First-principles data

Mg₂SiSe₄ (space group Pnma, #62), europium substituting for magnesium, 4c (0.23, 0.25, 0.49) by HSE06 -> (+1/0) thermodynamic transition level above the valence band edge 0.52 eV, (+1/0) thermodynamic transition level below the conduction band edge 2.54 eV
CaMgGe2O6 (space group C2/c), Mn on Mg's site, in the growth that favours it most by r2SCAN with HSE06 band edges -> defect formation energy E^f for a mid-gap Fermi level -0.32 eV
M'-TaLuO₄ (space group P2/c, #13), tantalum-site vacancy, at the defect's most favorable μ limit by r2SCAN with HSE06 band edges (remark: further charges may be stable) -> defect formation energy E^f for a mid-gap Fermi level 4.49 eV
NbAlSr₄O₈ (space group P2₁/c, #14), strontium-site vacancy, 4e site (0.36, 0.72, 0.79) by r2SCAN with HSE06 band edges (remark: further charges may be stable) -> zero-phonon line for electron capture in charge state -1 3.30 eV, E_rel (e⁻ capture at q = -1) 1.13 eV, average phonon energy for electron capture in charge state -1 59 meV, Huang–Rhys factor (lower bound) for electron capture in the -1 charge state 19.1, classical ΔEb for nonradiative electron capture at charge -1 1.05 eV, peak emission energy Eem for electron capture at charge -1 (if radiative) 2.18 eV
CuSr₂O₂Br (space group R-3m, #166), magnesium substituting for copper by r2SCAN with HSE06 band edges -> N_unpaired (q = +1) 0.00, N_unpaired (q = 0) 1, N_unpaired (q = -1) 0.00
Cu3VSeS3 (space group R3m), (0001) surface, ending in 3 Cu over SeS3, from the bulk band edges by r²SCAN -> E_vac − E_CBM 4.77 eV
ScBi2 (space group I4/mmm) by r2SCAN+rVV10 -> exfoliation energy 38.9 meV Å⁻², energy per atom required to isolate a layer from the bulk 196 meV/atom, density of states D(EF) of the free-standing layer 0.59 per eV per atom, single-layer work function Φ 3.70 eV, layer thickness between outermost atomic planes 2.96 Å
tetragonal scheelite NbLuO₄, zirconium substituting for lutetium by r2SCAN with HSE06 band edges (remark: further charges may be stable) -> (+1/0) thermodynamic transition level above the valence band edge 4.38 eV, (+1/0) thermodynamic transition level below the conduction band edge 0.97 eV